First-principles data

| crystal | case | functional | remark | energy change on dissociation at 0 K [eV] |
|---|---|---|---|---|
| gas-phase dissociation TeMeCl⁻ → TeMe + Cl⁻ | - | ωB97M-V//ωB97X-D3(BJ) | not checked against measurements | 0.50 |
| dissociation of gaseous Ir(OAc)<sub>3</sub>⁻ into Ir(OAc)<sub>2</sub> and OAc⁻ | - | ωB97M-V//ωB97X-D3(BJ) | not checked against measurements | 1.58 |
| SnF<sub>2</sub>(NH<sub>2</sub>)⁺ formation via neutral loss of NH<sub>2</sub> from SnF<sub>2</sub>(NH<sub>2</sub>)<sub>2</sub>⁺ in the gas phase | - | ωB97M-V//ωB97X-D3(BJ) | not checked against measurements; a structure keeps a stray imaginary mode | 2.18 |
| gas-phase dissociation RhCp(OH2)⁺ → Rh(OH2) + Cp⁺ | - | ωB97M-V//ωB97X-D3(BJ) | not checked against measurements; a ground state's spin is unsure | 5.76 |
| reaction ZrHCl<sub>3</sub>⁺(g, rearranged) → ZrCl<sub>3</sub>(g) + H⁺(g) | - | ωB97M-V//ωB97X-D3(BJ) | not checked against measurements | 6.52 |
| gas-phase dissociation GeMeF⁻ → GeF + CH3⁻ | - | ωB97M-V//ωB97X-D3(BJ) | not checked against measurements | 3.31 |
| gas-phase release of a singly charged bromine cation from GeFBr⁺ to form GeF | - | ωB97M-V//ωB97X-D3(BJ) | not checked against measurements | 4.87 |
| gas-phase dissociation C2H5I⁻ (in loosely held pieces) → CH2I + CH3⁻ | parent molecule: iodoethane | ωB97M-V//ωB97X-D3(BJ) | not checked against measurements | 4.58 |